First-principles data

* monoclinic Mo2Ta3W6 in #12: HSE06 calculated band gap 0.00 eV
* Pd4In in Imma, on the lattice of Au4In: r2SCAN-L calculated band gap 0.00 eV
* WCo2Zn in P4/mmm, -0.8% biaxial strain in the (001) plane: PBEsol calculated band gap 0.00 eV
* Pb2HfS4 in Pbam: DD-RSH-CAM calculated band gap 2.01 eV